DFT results

[SevenNet-0 (machine-learned potential)] Co2RhAl3 in P-3m1: ΔE_mix vs. Pm-3m CoAl and Pm-3m RhAl = 20.61 meV per atom